Simulation summary

Formula; Space group; Method; me* [mₑ]
Sr₃Se₂Te; #164; WC; 0.37
Fr₂TlInI₆; #225; PBEsol+D3(BJ)-ATM+SOC; 0.20